DFT results

Within r²SCAN-L, Na2YSbTe4 in P2/m is found to have a formation enthalpy of -1.02 eV per atom.

Within MGGAC, As4Se2S3 in C2/c (-1.2% uniaxial strain parallel to [100]) (remark: doubtful) is found to have a reciprocal of the direction-averaged inverse hole effective mass of 0.568 m₀.

Na2TlNbO4 in I-42m (+2% biaxial strain in the (110) plane, other dimensions held) was studied in mTASK, where its theoretical band gap equals 5.54 eV.

RbMgP in P4/nmm was studied in LDA, where its reciprocal of the direction-averaged inverse hole effective mass equals 0.682 m₀.

Within PET-OMAD-S (machine-learned potential), Sn3CGe2 in P-4m2 (+1.5% uniaxial deformation along [001], cell otherwise fixed) is found to have a strain energy of 1.636 meV/atom and a uniaxial normal stress (compression negative) of 1.458 GPa.

Within r2SCAN, FeTi2Si2 in C2/m is found to have a formation enthalpy of -0.65 eV per atom.

Within r2SCAN, Y3GaO6 in Cmc21 (at 5 GPa) is found to have an energy at which optical absorption first reaches 10 per micrometre of 5.433 eV, a power reflection coefficient at 589 nm of 11.10 %, an index of refraction n for 589 nm light of 1.999, a 589 nm extinction coefficient of 0.000, an index of refraction n for 193 nm light of 2.522 and a 193 nm extinction coefficient of 0.531.

Within SevenNet-0 (machine-learned potential), FeTiAs in P-62m (remark: doubtful: it relaxed to a cell whose proportions differ from the given one's by over 8%) is found to have a formation enthalpy of -0.43 eV per atom.

Within PBEsol+U, BaCu2Ga2 in P4/nmm is found to have a theoretical band gap of 0.00 eV.

Co2Pt2Cu3 in C2/m (+1.5% biaxial strain parallel to (001), zero out-of-plane strain) was studied in r2SCAN, where its total magnetic moment per atom equals 0.62 μB per atom.

Within PBEsol, Ga2Al2NP3 in P3m1 (-1.5% uniaxial strain along [0001]) (remark: doubtful: the gap is so narrow that the bands may be inverted) is found to have a reciprocal of the direction-averaged inverse hole effective mass of 0.321 m₀.

C8H6Te2 in P2_1/c was studied in PBE0-1/3, where its theoretical band gap equals 4.04 eV.

V3Te4Se2 in P3m1 was studied in rVV10, where its mean atomic volume equals 25.3 Å^3/atom.

Within r2SCAN, V4CdO10 in Amm2 (+1.5% uniaxial strain parallel to [001]) is found to have a theoretical band gap of 0.00 eV.

HfTaSnTe6 in P3m1 was studied in r²SCAN+D3(BJ), where its formation enthalpy equals -0.47 eV per atom.

Within r2SCAN, Li2PbCrO4 in I-42m (remark: doubtful: the cell is unstable against strain in DFT) is found to have an elastic stiffness c44 of 1.24 GPa, a Poisson's ratio (Voigt–Reuss–Hill average) of 0.435, a speed of sound (longitudinal, polycrystalline) of 4.292 km s⁻¹, an aggregate shear-wave velocity V_S of 1.459 km s⁻¹ and a Debye temperature derived from elastic moduli of 215.4 K.

PbCd2SnTe4 in Pmmm was studied in LDA (VWN), where its theoretical band gap equals 0.00 eV.

Y2TiPd6 in P6/mmm (in the Y2TiCu6 lattice) was studied in HISS, where its density of electronic states g(E) within roughly 0.2 eV on either side of the Fermi level equals 0.378 states/eV per atom, its spin polarization P close to the Fermi level equals 19.56 % and its highest spin magnetic moment among all atomic sites equals 1.242 μB.

Within r2SCAN, Sc3RuIr2Al3 in P-62m (-1.2% uniaxial strain parallel to [0001]) is found to have a lattice parameter a of 7.357 Å, a c-axis length of 3.193 Å, a mass per unit volume of 7.780 g/cm^3, a mean nearest-neighbour distance of 2.664 Å, a minimum first-shell distance around Sc of 2.775 Å and a d_max from Sc to its first coordination shell of 3.193 Å.

CoPd4In3 in P2/m ((001) plane strained biaxially by +0.8%) was studied in HSE12, where its total magnetic moment per atom equals 0.00 μB per atom.

Within r2SCAN, ZnGa2SeTe3 in C2 is found to have a m_e* of 0.22 m₀.

Within PBEsol, Li2SiTeO6 in R3 is found to have a lowest zone-centre optic mode frequency (negative when imaginary) of 207.0 cm^-1, a mean high-frequency relative permittivity of 3.476, an orientationally averaged refractive index in the long-wavelength limit of 1.864 and an optical birefringence (extraordinary minus ordinary) of -0.217.

UPt4Cd in F-43m was studied in r2SCAN (remark: not the ground state; doubtful), where its formation enthalpy equals -0.71 eV per atom.

Within PET-OMat-S (machine-learned potential), Ta7Cu6 in R-3m is found to have a mean atomic volume of 15.2 Å^3/atom.

Within PBEsol, PbAuF5 in P-1 is found to have a bulk modulus B_0 of 11 GPa.

MgPb4SSe4 in I4/m (under 3 GPa pressure) was studied in r2SCAN, where its mean atomic volume equals 26.0 Å^3/atom.

LiYbSi in P-6m2 was studied in PBEsol, where its density of electronic states g(E) within roughly 0.2 eV on either side of the Fermi level equals 0.562 states/eV per atom.

Within r2SCAN, SrCa2MoN4 in Pmn2_1 (under 2 GPa pressure) is found to have a mean atomic volume of 17.0 Å^3/atom.

ordered Cd0.6Zn0.4Te0.8Se0.2 in Cm was studied in HSE06, where its mean atomic volume equals 31.3 Å^3/atom.

W2Ru5Ni in Amm2 was studied in PBEsol, where its Debye temperature derived from elastic moduli equals 485.2 K.

Cd2Zn2Se3Te in P3m1 was studied in PBEsol, where its mean atomic volume equals 26.5 Å^3/atom.

Within rev-vdW-DF2, VWNbS6 in Cm is found to have a mass per unit volume of 5.366 g/cm^3, a mean nearest-neighbour distance of 2.386 Å, a lattice parameter a of 16.71 Å, a cell parameter along the b axis of 3.219 Å, a c-axis length of 6.270 Å and an angle β between the conventional lattice vectors a and c of 107.4 °.